{"compound": "ZrPdCuSi2", "space_group": "I-4m2, tetragonal", "method": "r²SCAN", "4d-projected local density of states at the Fermi level per eV per zirconium atom": 0.69, "4d-projected local density of states at the Fermi level per eV per palladium atom": 0.14, "3d-projected local density of states at the Fermi level per eV per copper atom": 0.070, "3p-projected local density of states at the Fermi level per eV per silicon atom": 0.14}
{"compound": "SrPt12B6", "space_group": "R-3m, rhombohedral", "method": "r²SCAN", "4d-projected local density of states at the Fermi level per eV per strontium atom": 0.11, "5d-projected local density of states at the Fermi level per eV per platinum atom": 0.29, "2p-projected local density of states at the Fermi level per eV per boron atom": 0.19}
{"compound": "SrMg3Cu2", "space_group": "P6/mmm, hexagonal", "method": "r²SCAN", "4d-projected local density of states at the Fermi level per eV per strontium atom": 0.77, "3d-projected local density of states at the Fermi level per eV per copper atom": 0.054}
{"compound": "Ta2PdSe6", "space_group": "C2/m, monoclinic", "method": "r²SCAN+rVV10", "4d-projected local density of states at the Fermi level per eV per palladium atom": 0.049, "5d-projected local density of states at the Fermi level per eV per tantalum atom": 0.41, "4p-projected local density of states at the Fermi level per eV per selenium atom": 0.045}
{"compound": "Eu5Pt4", "space_group": "Pnma, orthorhombic", "method": "r²SCAN", "5d-projected local density of states at the Fermi level per eV per europium atom": 0.19, "4f-projected local density of states at the Fermi level per eV per europium atom": 1.40, "5d-projected local density of states at the Fermi level per eV per platinum atom": 0.12}
{"compound": "Rh2NbGe", "space_group": "I4/mmm, tetragonal", "method": "r²SCAN", "4d-projected local density of states at the Fermi level per eV per rhodium atom": 0.52, "4d-projected local density of states at the Fermi level per eV per niobium atom": 0.72, "4s-projected local density of states at the Fermi level per eV per germanium atom": 0.015, "4p-projected local density of states at the Fermi level per eV per germanium atom": 0.20}
{"compound": "Pr2AuP3", "space_group": "Pnma, orthorhombic", "method": "r²SCAN", "5d-projected local density of states at the Fermi level per eV per praseodymium atom": 0.090, "5d-projected local density of states at the Fermi level per eV per gold atom": 0.042, "3p-projected local density of states at the Fermi level per eV per phosphorus atom": 0.094}
{"compound": "Pd5Pt3", "space_group": "R-3m, rhombohedral", "method": "r²SCAN", "4d-projected local density of states at the Fermi level per eV per palladium atom": 1.63, "5d-projected local density of states at the Fermi level per eV per platinum atom": 1.58}
{"compound": "AgPd2Rh3Se8", "space_group": "R3m, rhombohedral", "method": "r²SCAN", "4d-projected local density of states at the Fermi level per eV per silver atom": 0.20, "4d-projected local density of states at the Fermi level per eV per palladium atom": 0.63, "4d-projected local density of states at the Fermi level per eV per rhodium atom": 0.57, "4p-projected local density of states at the Fermi level per eV per selenium atom": 0.63}
{"compound": "V2Fe3Rh3", "space_group": "Pmmm, orthorhombic", "method": "r²SCAN", "3d-projected local density of states at the Fermi level per eV per vanadium atom": 0.93, "3d-projected local density of states at the Fermi level per eV per iron atom": 0.72, "4d-projected local density of states at the Fermi level per eV per rhodium atom": 0.45}
{"compound": "MgHfPd2Bi2", "space_group": "I-42d, tetragonal", "method": "r²SCAN", "5d-projected local density of states at the Fermi level per eV per hafnium atom": 0.085, "4d-projected local density of states at the Fermi level per eV per palladium atom": 0.004, "6s-projected local density of states at the Fermi level per eV per bismuth atom": 0.005, "6p-projected local density of states at the Fermi level per eV per bismuth atom": 0.008}
{"compound": "AgNiCo4S8", "space_group": "F-43m", "method": "r²SCAN", "4d-projected local density of states at the Fermi level per eV per silver atom": 0.11, "3d-projected local density of states at the Fermi level per eV per nickel atom": 1.23, "3d-projected local density of states at the Fermi level per eV per cobalt atom": 0.32, "3p-projected local density of states at the Fermi level per eV per sulfur atom": 0.25}